r²SCAN run on NaAgPbF6 (P42nm) finished: mean Bader effective charge Q_B of Na = 0.92 e, mean Bader effective charge Q_B of Ag = 0.86 e, mean Bader effective charge Q_B of Pb = 2.46 e, mean Bader effective charge Q_B of F = -0.71 e
r2SCAN+U run on Cu₃Ir₄O₁₂ (Im3̄) finished: mean Bader atomic volume of copper = 9.1 Å³, mean Bader atomic volume of iridium = 11.7 Å³, mean Bader atomic volume of oxygen = 10.6 Å³
r2SCAN+rVV10 run on BaSrAuAl (R3m) finished: electric field gradient V_zz at Ba = -5.02 ×10²¹ V/m², EFG asymmetry parameter η at the Ba site = 0.00, magnitude of C_Q(Ba) = 28.6 MHz, position of the highest-frequency peak in the barium NQR spectrum = 14.3 MHz, electric field gradient V_zz at Sr = 0.79 ×10²¹ V/m², EFG asymmetry parameter η at the Sr site = 0.00
r2SCAN+rVV10 run on La₈Bi₅Te (I4̄) finished: D(E_F) with spin-orbit interaction = 0.97 per eV per atom